| formula | symmetry | theory | remark | result | experiment |
|---|---|---|---|---|---|
| B4AsP3 | I-42m | hybrid DFT (HSE06) | - | computed least direct gap 2.06 eV; computed band gap with spin-orbit coupling 1.86 eV | - |
| YCuMg3S5 | P3m1, no. 156 | hybrid DFT (HSE06) | - | computed least direct gap 2.12 eV | - |
| Ba4Cu3O6(CO3) | Imm2, no. 44 | r²SCAN+U | - | computed least direct gap 1.42 eV | - |
| Y3IrO6 | R-3, no. 148 | hybrid DFT (HSE06) | - | computed least direct gap 3.92 eV; computed band gap with spin-orbit coupling 3.74 eV; density 6.75 g/cm³; energy above competing phases 40 meV/atom | - |
| RbYSn2O6 | P2_1/c, no. 14 | hybrid DFT (HSE06) | - | computed least direct gap 2.90 eV | - |
| Li5InAs2Te | I-4m2, no. 119 | hybrid DFT (HSE06) | - | computed least direct gap 1.64 eV; computed band gap with spin-orbit coupling 1.50 eV | - |
| Cd6SnSe8 | F-43m, no. 216 | hybrid DFT (HSE06) | - | computed least direct gap 0.91 eV | - |
| AgCuMgSiTe4 | Pc, no. 7 | hybrid DFT (HSE06) | - | computed least direct gap 1.59 eV | - |
| zinc metatitanate | C2/m, no. 12 | hybrid DFT (HSE06) | - | computed least direct gap 3.41 eV; density 4.83 g/cm³; energy above competing phases 64 meV/atom | ZnTiO3 (R-3): band gap = 3.06 eV, density = 5.16 g/cm³ |
| CrVO3 | R3c | hybrid DFT (HSE06) | - | computed least direct gap 3.04 eV; density 5.10 g/cm³; energy above competing phases 8 meV/atom | - |
| NaBa2Sr2SiS4 | I-4, no. 82 | hybrid DFT (HSE06) | - | computed least direct gap 2.24 eV; computed band gap with spin-orbit coupling 2.17 eV | - |
| SnPO4 | P2_1/c, no. 14 | hybrid DFT (HSE06) | - | computed least direct gap 4.89 eV; computed band gap with spin-orbit coupling 4.77 eV | - |
| KNdCl4 | P4/mmm | hybrid DFT (HSE06) | 4f levels left out | computed least direct gap 5.24 eV | - |
| Ba3Nb6Si4O26 | P-62m, no. 189 | hybrid DFT (HSE06) | - | computed least direct gap 3.87 eV | - |
| NaCuAl2S4 | Pc, no. 7 | hybrid DFT (HSE06) | - | computed least direct gap 3.58 eV | - |
| NiAs-type barium oxide | P6_3/mmc, no. 194 | hybrid DFT (HSE06) | - | computed least direct gap 3.84 eV; density 6.23 g/cm³; energy above competing phases 23 meV/atom | BaO (NaCl type, Fm-3m): smallest direct gap = 3.98 eV (single crystal, 2 K, direct gap at X point); BaO (cubic, Fm-3m): density = 5.992 g/cm³ (single crystal, 298 K) |